{"formula": "clean Si(001)-(2×1) under −1.5% biaxial strain", "case": "neutral S atom on Si's site, lateral cell area of 2.29 nm²", "xc": "RPBE//r²SCAN+rVV10", "remark": "r2SCAN+rVV10 missed its lab check; may include the trapping of the dopant's carrier", "surface-layer segregation energy, referenced to the ninth layer, negative if favourable [eV]": -2.96, "E_seg(9→2), negative = favourable [eV]": -1.05, "third-layer segregation energy between the dimer rows, referenced to the ninth layer, negative if favourable [eV]": -0.16}